Within transition-state theory on r2SCAN+rVV10, the reaction O-Fe(acac)2* + H2O → O-Fe(OH)(acac)* + Hacac (co-reactant's ligand exchange; following O-H* + Fe(acac)3 → O-Fe(acac)2* + Hacac; the grafted Fe is bonded to one O of the surface) on low-cristobalite SiO$_2$(101) with 4.9 single silanol groups per square nanometre (1.63 nm² cell) (remark: this method missed its lab check on barriers; a higher saddle may lie on the way; a lower path may exist; the products lie above the transition state) is found to have a log10 of the surface reaction rate constant in s⁻¹, starting from the adsorbed state, at 300 °C of 5.1 and a log10 of the surface reaction rate constant in s⁻¹, starting from the adsorbed state, at 400 °C of 6.2.
Within rev-vdW-DF2, the band of the Hf-O stretch of OH bonded to Hf (mixed with the bend of OH bonded to Hf; 2 modes per cell) at the reacting site before the step O-H* + MoO2Cl2 → O-MoO2Cl* + HCl on amorphous HfO$_2$ surface carrying 6.7 × 10¹⁴ OH/cm² (1.2 nm² cell) (remark: not checked against measurements; one small patch, and a learned potential made the glass) is found to have an IR band intensity per simulation cell (electric field along the surface normal) of 49 km/mol.